Simulation summary

[transition-state theory on HSE06-D3(BJ)//r²SCAN+rVV10] clean GaAs(111)A-2×2, reaction Ga(CH3)3(g) → Ga(CH3)2* + CH3* (dissociative adsorption; Ga(CH3)2 goes to the As atom and CH3 to the Ga atom) at two bonded surface atoms (bare Ga and bare As), 1.66 nm² cell (remark: r2SCAN+rVV10 missed its lab check on barriers): log10 of the rate of crossing the barrier in s⁻¹ (from the gas at 1 Torr, per free site, 400 °C) = 3.7, log10 of the rate of crossing the barrier in s⁻¹ (from the gas at 1 Torr, per free site, 550 °C) = 2.8, log10 of the rate of crossing the barrier in s⁻¹ (from the gas at 1 Torr, per free site, 700 °C) = 2.3, log10 of the rate constant of crossing the barrier in s⁻¹ (from the adsorbed state, 400 °C) = 10.5, log10 of the rate constant of crossing the barrier in s⁻¹ (from the adsorbed state, 550 °C) = 10.6, log10 of the rate constant of crossing the barrier in s⁻¹ (from the adsorbed state, 700 °C) = 10.7